Simulation summary

formula & symmetry & system & theory & remark & result & lab value \\
\hline
CdK2CsF5 & Immm & - & HISS & - & calculated largest gap near EF 7.435 eV; calculated electronic gap between occupied and empty levels 7.435 eV & - \\
TeO3 & - & substitutional chlorine on the oxygen site (Cl_{O}) in a sheet, 1 in 24 & r²SCAN & - & calculated largest gap near EF 2.811 eV; calculated electronic gap between occupied and empty levels 0.000 eV & - \\
YBaBSe4 & P21/m & substitutional iodine on the selenium site (I_{Se}) (site 1 of 3), 1 in 16 & r2SCANh & - & calculated largest gap near EF 1.341 eV; calculated electronic gap between occupied and empty levels 1.341 eV; total magnetic moment per cell 1 μ_B; maximum atom-resolved spin moment 0.275 μ_B & - \\
Na2AcYS4 & P2/m & - & r2SCAN+D3(BJ)-ATM & - & calculated largest gap near EF 2.821 eV; calculated electronic gap between occupied and empty levels 2.821 eV & - \\
Ga4In4Se7Te & Pm & - & DD-r2SCANH & - & calculated largest gap near EF 1.559 eV; calculated electronic gap between occupied and empty levels 1.559 eV & - \\
CdRhF6 & R-3 & - & B3PW91 & doubtful & calculated largest gap near EF 2.304 eV & - \\
perovskite GaYO3 & - & substitutional germanium on the gallium site (Ge_{Ga}), 1 in 8 & HSE & - & calculated largest gap near EF 4.762 eV; calculated electronic gap between occupied and empty levels 0.000 eV & - \\
2H-MoTe2 & - & substitutional vanadium on the molybdenum site, 1 in 8 & DSH & doubtful & calculated largest gap near EF 0.252 eV; calculated electronic gap between occupied and empty levels 0.252 eV & undoped MoTe2 (2H, P63/mmc): band gap 1.0 eV (bulk, indirect) \\
BaCu2Te2 & Pnma & - & HSE03 & - & calculated largest gap near EF 1.140 eV; calculated electronic gap between occupied and empty levels 1.140 eV & - \\
Sr2GeO4 & I4/mmm & - & PBE0 & - & calculated largest gap near EF 5.388 eV; calculated electronic gap between occupied and empty levels 5.388 eV & - \\
CoPS & P213 & Cl substituting for S, 1 in 8 & GGA-PBEsol & - & calculated largest gap near EF 0.923 eV; calculated electronic gap between occupied and empty levels 0.000 eV & undoped CoPS (pyrite-type derivative, tetragonal): band gap 0.4 eV (298 K) \\
CrY3Mg2S8 & R-3m & neutral hydrogen interstitial (H_{i}), 28-atom cell & HSEsol & - & calculated largest gap near EF 1.631 eV; calculated electronic gap between occupied and empty levels 0.000 eV; total magnetic moment per cell 7 μ_B; maximum atom-resolved spin moment 3.443 μ_B & - \\
chalcopyrite InAgS2 & I-42d & substitutional titanium on the silver site (Ti_{Ag}), 1 in 8 & HSE & doubtful: the moment doesn't fit the electron count, so bands are partly filled on this k-mesh & calculated largest gap near EF 0.657 eV; calculated electronic gap between occupied and empty levels 0.000 eV; total magnetic moment per cell 2.25 μ_B; maximum atom-resolved spin moment 1.551 μ_B & undoped InAgS2 (chalcopyrite, I-42d): band gap 1.9 eV (direct, at unspecified low temperature, electroreflectance) \\
Rb7Au5O2 & Immm & - & M08-SO & doubtful: the result may owe much to the strain of another method's geometry & calculated largest gap near EF 1.538 eV; calculated electronic gap between occupied and empty levels 1.538 eV & - \\
AuBa2Sb & Fm-3m & - & CAM-B3LYP & - & calculated largest gap near EF 3.299 eV; calculated electronic gap between occupied and empty levels 3.299 eV & - \\
ScYLi2Se4 & P2/m & neutral lithium on the yttrium site (Li_{Y}), 32-atom cell & GGA-PBEsol & - & calculated largest gap near EF 1.245 eV; calculated electronic gap between occupied and empty levels 0.000 eV & - \\